Crystal  Space group  Method  Electronic permittivity by r2SCAN
Cu7PS6  P213  DFT (r2SCAN)  9.11